Q: What does rev-vdW-DF2//r²SCAN+rVV10 give for the reaction Ga(CH3)3(g) + H* → Ga(CH3)2* + CH4(g) (exchange with a surface group; the two bonds swap partners) at a surface Si atom on H-covered Si(110) (1.25 nm² cell) (remark: not checked against measurements)?
A: The binding energy of the reactant to the surface (negative if bound) is -0.41 eV, the reaction energy from separated reactants to separated products is -0.84 eV, the ΔE (separated reactants → adsorbed products, before desorption) is -0.97 eV and the gaseous product desorption energy is 0.12 eV.